ScAl (space group Pm-3m), He trapped at a vacancy of Al, He next to 8 Sc and 6 Al
functional: RPBE on rescaled r2SCAN geometries
remark: not checked against measurements
E_b of interstitial He to the vacancy (no ZPE, E_b > 0 for attraction): 1.51 eV
vacancy trap binding energy for the helium interstitial (attraction positive, r2SCAN ZPVE included): 1.57 eV

palladium silicide (space group P6̄2m), He bound to the Pd vacancy, the lowest of the inequivalent Pd sites, He next to 5 Si and 12 Pd
functional: r²SCAN
remark: not checked against measurements
E_b of interstitial He to the vacancy (no ZPE, E_b > 0 for attraction): 1.38 eV
interstitial He–vacancy binding energy including zero-point energy (positive = attractive): 1.38 eV